Q: What does r²SCAN give for orthorhombic Ge$_2$Si$_2$C (Imm2, #44)?
A: The longest center-to-vertex distance in the Ge coordination polyhedron is 2.374 Å.